Calculated properties

Q: What does rev-vdW-DF2 give for tungsten incorporated at one Si lattice site 2.5 Å beneath the Si-terminated (112) surface of MoSi2 (tetragonal) (remark: this method missed its lab check on pure metals)?
A: The E_f(W_Si) with respect to solid W and Si is 2.08 eV and the segregation energy E_seg with respect to the same type of site at a depth of 4.4 Å (negative if this site is favoured) is -0.39 eV.